Simulation summary

GGA-PBEsol predicts that Ni₂TiHfSi₂ (Pmn2₁, #31) has a formation energy from the elements of -0.93 eV per atom. PBEsol+SOC predicts that a (001) slab of PuB₁₂ (Fm3̄m, #225) (thickness t = 3.7 Å) has a surface energy of 3.98 J/m2. GGA-PBEsol predicts that GaCa₂GeAs (P2₁/m, #11) has an electronic DOS in a window of about ±0.2 eV centered on the Fermi energy of 0.150 states/eV per atom, a G_VRH of 20.24 GPa, an E_Hill of 50.67 GPa, a νH of 0.252, an aggregate compressional wave velocity VP of 3.919 km/s and a transverse elastic wave velocity in the polycrystal of 2.257 km/s. HSE12s gives a free-standing 2D crystal of PdGeSe₄ (P2/m, #10) (1 monolayer) a calculated lowest direct bandgap of 1.179 eV. r²SCAN gives a (100) slab of IrBa₂O₄ (I4/mmm, #139) (thickness t = 8.0 Å) a surface energy of 0.98 J/m2. N12 predicts that a (100) slab of CuNiNb₆ (I4/mmm, #139) (thickness t = 11.6 Å) has an electronic DOS in a window of about ±0.2 eV centered on the Fermi energy of 1.172 states/eV per atom. r²SCAN gives a (101̄0) slab of CaSr₂O₃ (P3̄m1, #164) (thickness t = 9.2 Å) an ionisation energy of 3.15 eV. PBEsol+DMFT gives TiWSi₂C₄ (P3m1, #156) a maximum dynamically screened moment of a d shell in the paramagnetic state of 0.094 μ_B and a largest instantaneous d-electron local moment of 1.465 μ_B. WC gives Ag₄TeSe₂S₃ (C2/m, #12) a formation energy from the elements of -0.04 eV per atom. PET-OMat-S (machine-learned potential) predicts that Ag₅MgCa (I4̄m2, #119) has a lowest Γ-point phonon frequency excluding acoustic modes (imaginary reported as negative) of 53.33 cm^-1. r2SCAN+SOC predicts that the Al_Si defect (3-fold site) in CoCeSi₂ (Cmcm, #63) (sublattice concentration 1/16) has an electronic DOS in a window of about ±0.4 eV centered on the Fermi energy of 1.267 states/eV per atom. HSE predicts that the Cl_O defect (next to 1 Nb) in Nb₂Mg₃O₈ (C2/m, #12) (sublattice concentration 1/16) (remark: doubtful: differences from other cells or methods may come from unequal k-meshes, smearings or other settings) has a largest local magnetic moment (spin contribution) of 0.325 μ_B. LDA gives a (112̄0) slab of PdPtCo₃ (R3m, #160) (thickness t = 7.9 Å) a calculated energy gap of 0.00 eV. r²SCAN gives AuRu₄Sc₅ (P4/mmm, #123) a formation energy from the elements of -0.70 eV per atom. LDA gives a (100) slab of Sn₂Ag₃Au₄ (C2/m, #12) (thickness t = 17.5 Å) a workfunction of 4.60 eV. r²SCAN gives the Mn_Ni defect (next to 6 Ni and 6 Pt) in PtNi (Pmc2₁, #26) (sublattice concentration 1/12) an a-axis length of 3.776 Å, a b lattice parameter of 7.974 Å, a c-axis lattice parameter of 5.310 Å, an average distance from the dopant site to its 12 nearest neighbors of 2.648 Å and a relative change in mean atomic volume of 0.889 %. r2SCAN+rVV10 gives the (110) surface of TaMn (Pm-3m) (8.6 Å film) an electronic DOS in a window of about ±0.2 eV centered on the Fermi energy of 0.548 states/eV per atom, a DOS spin polarization near EF of -37.69 % and a largest local magnetic moment (spin contribution) of 2.821 μ_B. r²SCAN gives the Bi_Si defect (next to 4 Si and 4 Zr) in ZrSi₂ (C2/c, #15) (sublattice concentration 1/20) a substitution energy of 1.74 eV. GGA-PBEsol predicts that a (100) slab of Pd₂LaSbP (P4/nmm, #129) (thickness t = 4.5 Å) has an electronic DOS in a window of about ±0.2 eV centered on the Fermi energy of 0.530 states/eV per atom. r²SCAN predicts that TiPt2Al4 (R-3m) has an a-axis length of 4.277 Å, a c-axis lattice parameter of 20.90 Å, a mass density of 8.217 g cm⁻³, an average nearest-neighbor distance ⟨dNN⟩ of 2.554 Å and a shortest nearest-neighbor distance of 2.524 Å. WC predicts that the neutral v_O defect (next to 1 Hf and 2 V) in TiHfV₄O₁₀ (Amm2, #38) (48-atom simulation cell) has a total spin moment per cell of 24 μ_B and a largest local magnetic moment (spin contribution) of 1.880 μ_B. LDA (VWN) gives Ti₄N (Cmmm, #65) an electronic DOS in a window of about ±0.4 eV centered on the Fermi energy of 0.956 states/eV per atom. HSE12s predicts that ZnAgSr (P6̄2m, #189) has an electronic DOS in a window of about ±0.4 eV centered on the Fermi energy of 0.554 states/eV per atom. HSE gives a (010)-oriented film of Fe₂C (approximately 10 Å thick, with Ni on the outermost Fe sites) (remark: doubtful) a workfunction of 4.99 eV. r²SCAN gives the (010) surface of WAlO4 (Cmmm) (10.0 Å film) a surface energy of 1.01 J/m2. HSE gives a (112̄0) slab of Ni₂PtCo₃ (P3m1, #156) (thickness t = 3.8 Å) a largest local magnetic moment (spin contribution) of 2.382 μ_B. GGA-PBEsol gives the (11-20) surface of AuAg4In (P3m1) (4.4 Å film) (remark: doubtful) a workfunction of 4.62 eV. r2SCAN+SOC predicts that the K_Ba defect in cubic perovskite MoBaO₃ (sublattice concentration 1/8) (remark: doubtful) has an electronic DOS in a window of about ±0.4 eV centered on the Fermi energy of 0.364 states/eV per atom. HSE predicts that a (100) slab of Y₂CaO₂ (I4/mmm, #139) (thickness t = 9.7 Å) has a workfunction of 2.50 eV. PET-OMat-S (machine-learned potential) predicts that PbAl₃Ca₈Ba₄ (Cm, #8) has a formation energy from the elements of -0.16 eV per atom. HSEsol+SOC predicts that the (11-20) surface of BaCaAg2Zn2 (P-3m1) (4.7 Å film) (remark: doubtful: it includes the strain energy of another functional's geometry) has a surface energy of 0.77 J/m2. HSE predicts that a (100) slab of IrSbAs (P2₁/c, #14) (thickness t = 11.6 Å) has a calculated energy gap of 0.23 eV. In experiments on bulk IrSbAs (phase not stated), the band gap is 0.4 eV (ceramic, approximate thermal gap, sintered sample, data up to 800 K, resistivity versus temperature).